Hf1 N2 V1 in P-6, #174; LDA (VWN); density of states within about 0.4 eV of the Fermi level 0.626 states/eV per atom
Ba1 Ni2 O7 Pb2 in I4/mmm, #139, lattice fixed to that of BaNi2Sn2O7; r2SCAN; density of states within about 0.4 eV of the Fermi level 0.060 states/eV per atom; spin polarisation near the Fermi level 66.83 %; largest spin moment on one atom 1.679 μB
Ag4 Au4 Ba1 Ca2 Sr1 in C2/m, #12; r2SCAN+D4; density of states within about 0.4 eV of the Fermi level 0.335 states/eV per atom
ZrTiF6 in Fm-3m; LDA (remark: not the ground state); density of states within about 0.4 eV of the Fermi level 0.482 states/eV per atom; spin polarisation near the Fermi level 74.18 %; largest spin moment on one atom 1.251 μB
Ag1 Cu1 Sn1 Y2 in Pm, #6; LDA; density of states within about 0.4 eV of the Fermi level 0.672 states/eV per atom
Al1 V1 in Cmmm, #65; SCAN+rVV10; density of states within about 0.4 eV of the Fermi level 0.642 states/eV per atom
Au1 Ni5 Sn6 in R-3, #148, -2.25% (0001) biaxial strain, out-of-plane dimension fixed; OFR2; density of states within about 0.4 eV of the Fermi level 0.459 states/eV per atom
Au1 Li1 Ni6 Pt4 in I4/mmm, #139; TM; density of states within about 0.4 eV of the Fermi level 1.150 states/eV per atom; spin polarisation near the Fermi level -43.12 %; largest spin moment on one atom 0.744 μB
Al1 Ru1 Ti1 in I4mm, #107; rev-vdW-DF2; density of states within about 0.4 eV of the Fermi level 0.821 states/eV per atom; spin polarisation near the Fermi level 2.52 %; largest spin moment on one atom 0.446 μB
Al1 Mg1 Pt6 in Fm-3m, #225; PBEsol; density of states within about 0.4 eV of the Fermi level 0.646 states/eV per atom; shear modulus (Hill average) 101.3 GPa; Young's modulus (Hill average) 265.6 GPa; highest zone-centre vibration of the computed cell 294.8 cm⁻¹; energy of mixing from Pt3Al and Pt3Mg in the I4/mcm structure -2.312 meV/atom; Poisson's ratio (Hill average) 0.311
Ge1 Nb5 in P2/m, #10; vdW-DF2; density of states within about 0.4 eV of the Fermi level 0.938 states/eV per atom
As6 Ge1 Hf4 Pb1 in I-42m, #121; r2SCAN; density of states within about 0.4 eV of the Fermi level 0.380 states/eV per atom
Se1 Te7 Ti1 Zr3 in Pm, #6; HSE06+D3(BJ); density of states within about 0.4 eV of the Fermi level 0.230 states/eV per atom
Zr2CrMn2Fe in C2/m; SOGGA (remark: doubtful); density of states within about 0.4 eV of the Fermi level 1.003 states/eV per atom; spin polarisation near the Fermi level 3.85 %; largest spin moment on one atom 1.265 μB; energy of mixing from Zr2CrMn3 and Zr2CrFe3 in the R-3m structure -4.833 meV/atom
Ca2CoNiN2 in Pmmm; LDA; density of states within about 0.4 eV of the Fermi level 0.601 states/eV per atom
Mg2 Pd1 Zn1 in Immm, #71; r2SCAN+SOC; density of states within about 0.4 eV of the Fermi level 0.288 states/eV per atom